Computed values

Within DFT-r2SCAN, the (10-14) surface of WCoP2 [P63/mmc] (ending in P over P and W2Co2) is found to have a specific surface energy of 1.85 J/m^2.
Within DFT-r2SCAN, a (010) slab of In3Rh2Y2 [#12] (In3Rh2Y2 termination above In3Rh2Y2) is found to have a specific surface energy of 1.31 J/m^2.
Within DFT-r2SCAN, a (001) slab of Pt5P2 [#15] (Pt termination above Pt and P) is found to have a specific surface energy of 1.58 J/m^2.
A (0001) slab of W3Y2Ba6O18 [#166] (Ba termination above 3 O) was studied in DFT-r2SCAN, where its specific surface energy equals 0.54 J/m^2.
A (103) slab of Bi4Sr8OF2 [#139] (half a layer of SrO termination above Sr) was studied in r2SCAN+rVV10, where its specific surface energy equals 0.79 J/m^2.
The (110) surface of BeGeSb2 [I-42d] (ending in Sb over BeGe) was studied in r2SCAN+rVV10, where its specific surface energy equals 0.90 J/m^2.
The (010) surface of La2TiVO6 [P21/c] (ending in O over O and La) was studied in r2SCAN+U, where its specific surface energy equals 1.33 J/m^2.
A (100) slab of Ga2TeSe4 [#87] (2 Se termination above Ga2Te) was studied in r2SCAN+rVV10, where its specific surface energy equals 0.37 J/m^2.
Within DFT-r2SCAN, a (10-11) slab of NiAs-type CrSe (half a layer of Cr termination above Se) is found to have a specific surface energy of 0.59 J/m^2.
Within DFT-r2SCAN, the (10-11) surface of Na3As [P63/mmc] (ending in Na over 2 Na) is found to have a specific surface energy of 0.43 J/m^2.
The (001) surface of baddeleyite-type TiO2 [P21/c] (ending in O over O and Ti) was studied in DFT-r2SCAN, where its specific surface energy equals 1.07 J/m^2. Experiment gives TiO2 (rutile, P42/mnm) a mean surface energy of 2.2 J/m² (surface enthalpy).
The (01-1) surface of Mn(PO4)F [P-1] (ending in half a plane of O over P, half a plane of O and 2 O) was studied in r2SCAN+U, where its specific surface energy equals 0.78 J/m^2.
A (11-20) slab of Ga4HgP4Se [#160] (Ga4HgP4Se termination above Ga4HgP4Se) was studied in DFT-r2SCAN, where its specific surface energy equals 0.66 J/m^2.
Within DFT-r2SCAN, the (100) surface of YNiGa4 [Cmcm] (ending in YNiGa4 over YNiGa4) is found to have a specific surface energy of 1.20 J/m^2.
A (010) slab of Co2B [#70] (Co termination above Co2B2) was studied in DFT-r2SCAN, where its specific surface energy equals 2.77 J/m^2.
The (001) surface of YMg5Rh [Cmcm] (ending in half a plane of Mg over Mg and Mg) was studied in DFT-r2SCAN, where its specific surface energy equals 0.96 J/m^2.
The (110) surface of Ge3O4 [P42/mbc] (ending in Ge over O) was studied in DFT-r2SCAN, where its specific surface energy equals 0.30 J/m^2.
Within DFT-r2SCAN, a (110) slab of B2 RhFe (RhFe termination above RhFe) is found to have a specific surface energy of 2.10 J/m^2.
A (0121) slab of Zn3SrBa [#63] (Ba termination above 2 Zn (out of Sr2Zn6), Ba, half a layer of Sr2Zn6, Ba, Sr2Zn4 (out of Sr2Zn6) and Ba) was studied in r2SCAN+rVV10, where its specific surface energy equals 0.66 J/m^2.
A (010) slab of RbZn2HP2O8 [#2] (H termination above ZnO2) was studied in DFT-r2SCAN, where its specific surface energy equals 0.42 J/m^2.
Within DFT-r2SCAN, a (100) slab of CaSrSi [#62] (Sr termination above Ca) is found to have a specific surface energy of 0.69 J/m^2.
A (10-10) slab of GaAg2 [#189] (Ag termination above Ga, Ag and GaAg2) was studied in DFT-r2SCAN, where its specific surface energy equals 0.87 J/m^2.
A (100) slab of Mo2V5 [#12] (half a layer of V termination above Mo, V and V) was studied in DFT-r2SCAN, where its specific surface energy equals 3.10 J/m^2.
A (001) slab of stannite-type InZn2CuSe4 (half a layer of Zn termination above 2 Se) was studied in DFT-r2SCAN, where its specific surface energy equals 0.55 J/m^2.